First-principles data

We ran optB88-vdW on Au2GeO3 (space group Cc) and found that its average volume per atom is 16 Å3/atom.
We ran HSE06 hybrid DFT on YCuW2O8 (space group P-1) and found that its calculated Eg^dir is 2.761 eV.
We ran DFT-LDA on CsRbInGaO4 (space group I-4) and found that its average volume per atom is 18 Å3/atom.
We ran WC on Na3OI (space group Pm-3m) and found that its calculated energy band gap is 2.1 eV.
We ran GW (G₀W₀@HSE06) on aluminum antimonate (AlSbO4) (space group Cmcm) and found that its calculated Eg^dir is 4.222 eV.
When LuAgSSe (space group R-3m) is calculated with DFT (PBEsol) (remark: without LO-TO splitting), the top zone-centre optical mode is 294 1/cm.
When Sc3NiAu2 (space group P4/mmm) is calculated with PET-OMat-S (machine-learned potential), the stiffness matrix element C44 is 47.38 GPa, the Poisson's ratio (Voigt–Reuss–Hill average) is 0.344, the longitudinal acoustic velocity (polycrystalline average) is 4.148 km s⁻¹, the aggregate shear-wave velocity VS is 2.020 km s⁻¹ and the elastic-constant Debye temperature TD is 255.9 K.
When YNi4Si (space group Cmmm) is calculated with HSE06 hybrid DFT, the density of states N(E) averaged over approximately EF ± 0.2 eV is 0.415 states/eV per atom.
When Y2Zr2ZnCd3 (space group I4mm) is calculated with DFT (PBEsol), the incompressibility is 83 GPa.
We ran HSE06+BSE on MgZnO2 (space group P4/mmm) and found that its RI at 589 nm (incl. excitons) is 2.022.
We ran HSE06+D3(BJ) on Zr2PbGeS6Se2 (space group Cm) (at a pressure of 1.5 GPa) and found that its calculated energy band gap is 1.0 eV.
We ran vdW-DF3-opt2 on La2SSeH2 (space group P-3m1) and found that its lowest optical phonon frequency at Γ (imaginary shown as negative) is 97.41 1/cm.
We ran HSE06 hybrid DFT on MnBeZn2O4 (space group I-42m) (on the lattice of MgBeZn2O4) (remark: without LO-TO splitting) and found that its top zone-centre optical mode is 689 1/cm.
When Sr2CaMg3 (space group P4/mmm) is calculated with r2SCAN meta-GGA, the ΔHf is -0.1 eV per atom.
We ran BEEF-vdW on BaPdAu2 (space group R-3m) and found that its density of states N(E) averaged over approximately EF ± 0.2 eV is 0.570 states/eV per atom, its average Fermi velocity is 5.021 10⁵ m/s, its unscreened plasma energy averaged over polarisation directions is 4.665 eV, its basal-plane Drude plasma energy ħω_p is 5.421 eV, its unscreened plasma frequency along c is 2.554 eV and its direction-averaged ρλ is 14.66 10⁻¹⁶ Ω m².
When ZrAgZn (space group P-6m2) is calculated with HISS, the density of states N(E) averaged over approximately EF ± 0.4 eV is 0.430 states/eV per atom.